At the r²SCAN molecular dynamics level, the recoil ejection of Ti from the surface of clean TiN(100) after replacing N with 2 O at 5.6 nm⁻² (kick along the outward normal to the Ti atom, which has 1 Ti-N and 4 Ti-O bonds to the surface and is outermost, 0.71 nm² cell at 0 K, one trajectory after a recoil of 14.67 eV) shows an attractive force drawing Ti back to the surface after 7.14 fs of 3.46 eV/Å, an attractive force drawing Ti back to the surface after 14.86 fs of 6.84 eV/Å, an attractive force drawing Ti back to the surface after 22.29 fs of 6.48 eV/Å, an attractive force drawing Ti back to the surface after 33.24 fs of 3.46 eV/Å, an attractive force drawing Ti back to the surface after 46.69 fs of 2.35 eV/Å and an attractive force drawing Ti back to the surface after 59.98 fs of 1.80 eV/Å.